Computed values

| crystal | space group | theory | remark | result |
|---|---|---|---|---|
| Fe5O8 | P-1 | r²SCAN | - | density 5.18 g/cm³; energy above competing phases 47 meV/atom; cohesive energy 5.12 eV/atom |
| Ba$_4$CoFe$_3$O$_{11}$ | I4mm, #107 | r²SCAN | - | volume 13 Å³/atom |
| MgPtAu$_4$ | Cm, #8 | r²SCAN | - | volume 17 Å³/atom |
| Cd$_2$VO$_3$(PO$_4$) | P2$_1$, #4 | r2SCAN+U | - | net moment 0.0 μB/atom |
| HfMoO$_4$(TeO$_3$) | P3, #143 | r2SCAN, of the electrons alone | - | refractive index 1.816; birefringence 0.122 |
| Hg$_3$ReO$_6$ | P$\bar{1}$, #2 | r2SCAN+rVV10 | - | shear modulus 6 GPa; Young's modulus 18 GPa |
| FePS | P2$_1$3, #198 | GGA-PBE | - | net moment 0.3 μB/atom |
| KMg(CO3)(HCO3)·H2O | P21 | PBE0 | - | calculated least direct gap 7.22 eV; density 2.06 g/cm³; energy above competing phases 32 meV/atom |
| Cd(OH)$_2$·H$_2$O | Pmn2$_1$, #31 | HSE | - | calculated least direct gap 4.18 eV |
| ZnTe | P4$_2$/mnm, #136 | r2SCAN+rVV10 | - | net moment 0.0 μB/atom |
| Co$_3$InN | Pm$\bar{3}$m, #221 | GGA-PBE | - | largest atomic moment 0.92 μB; magnetisation 0.59 T; size of the spin polarisation at Fermi level 33 %; lead of parallel spins over the best other order 48 meV per magnetic atom |
| Sr2GaRuO6 | P4/mmm | r²SCAN | - | energy of formation -2.3 eV/atom |
| ZnAlCrO$_4$ | P$\bar{4}$m2, #115 | r2SCAN+U | - | largest atomic moment 2.42 μB; magnetisation 0.00 T; lead of parallel spins over the best other order -27.6 meV per magnetic atom |
| Tl$_5$Pd$_2$F$_{13}$ | I4/mmm, #139 | r²SCAN | - | calculated band gap 1.2 eV |
| MnFeF6 | P-1 | r2SCAN+U | - | density 3.73 g/cm³; energy above competing phases 22 meV/atom |
| KCo$_4$O$_8$ | P6$_3$/mmc, #194 | r²SCAN | the magnetic order is undecided | largest atomic moment 0.90 μB; magnetisation 0.00 T; size of the spin polarisation at Fermi level 0.0 %; lead of parallel spins over the best other order -11 meV per magnetic atom |
| UB | C2/m, #12 | r²SCAN | - | energy of formation -0.4 eV/atom |
| NiPdTe | P4/nmm | r2SCAN+rVV10 | - | volume 17 Å³/atom |
| CsP$_2$N$_3$F$_2$ | P31m, #157 | r²SCAN | - | density 3.59 g/cm³; energy above competing phases -35 meV/atom |
| Hf$_4$Os$_5$Sn | R$\bar{3}$m, #166 | r²SCAN | - | energy of formation -0.6 eV/atom |
| PtAc2N2 | I4/mmm | r²SCAN | - | energy of formation -1.3 eV/atom |
| Co$_3$Fe$_2$O$_5$(OH)$_5$ | P1, #1 | r2SCAN+rVV10 | - | energy of formation -1.3 eV/atom |
| Cs$_2$HfTe$_6$ | R32, #155 | HSE | - | calculated band gap 1.4 eV |
| MgGa$_4$ | Cmmm, #65 | GGA-PBE | - | shear modulus 9 GPa; Young's modulus 25 GPa |